r2SCAN+rVV10 gives α-In2Se3-type AlInS2Se monolayer, atomic planes S/Al/Se/In/S from bottom to top (uniform polarization switching at frozen lattice from the bottom-fourfold, top-sixfold state, s is the path length over every atom, polar form with fourfold metal below) (remark: not checked against measurements) a ΔV at s = 4.7 Å (vacuum above minus vacuum below) of 1.56 V.